Crystal, Space group, Case, Method, Remark, Result
bilayer of ZrSSe (Se-Zr-S from the bottom) on GaSe sliding from AbbA BaC to AbbA CbA stacking, -, "anion positions in capital letters, lowest plane first, strained to remove the lattice mismatch", HSE06-D3(BJ) on r2SCAN+rVV10 geometries, not checked against measurements, "change in the electrostatic potential jump, upper minus lower vacuum -46.1 mV; out-of-plane 2D switchable polarisation (magnitude of ΔP_z/2) 0.204 pC/m"
p(2×2) asymmetric-dimer reconstruction of clean Ge(100), -, "Ti atom (in Cl3Ti; bonded to 3 Cl, and to 2 Ge of the surface) of the adsorbed product of the step TiCl4 → TiCl3* + Cl*, adsorbed at a surface density of 0.78 × 10¹⁴ per cm²", r2SCAN ΔSCF on r2SCAN+rVV10 geometries, "not checked against measurements; the product may have lower forms; less sure, as electrons probably drifted into a level that the hole pulls down; less sure for a transition metal in a compound", "Ti 2p3/2 binding energy shift relative to Ti bonded to 4 Cl in gas-phase TiCl4 -4.35 eV; Ti 2p3/2 BE shift due to final-state effects, referenced to Ti with 4 bonded Cl neighbors in TiCl4 vapor -3.30 eV"
α-Al2O3, R-3c, "W_i, charge +2, spin 1, about S6 symmetry, nucleus: Al with 6 O at 1.78 to 2.18 Å, 2.31 Å from the atom with the most spin, mean of 2 alike", DFT-HSE06, -, ²⁷Al quadrupolar coupling constant -9.05 MHz; quadrupole asymmetry parameter 0.00; spin-up minus spin-down electron count in the atom's Voronoi cell 0.004 electrons; s-orbital spin population in the atom's PAW sphere -0.005 electrons; net p-electron spin within the atom's projector augmented-wave sphere -0.004 electrons; d-orbital spin population in the atom's PAW sphere 0.002 electrons
amorphous oxide with a metal composition of In:Ga:Zn = 10:1:1, -, "O atom (bonded to 2 In and 1 Ga at 1.85 to 2.20 Å), sample 7, generated by quenching, no defect introduced", HSE06 on r2SCAN geometries, such values missed their lab check; a learned potential made the glass, C_Q(¹⁷O) 5.55 MHz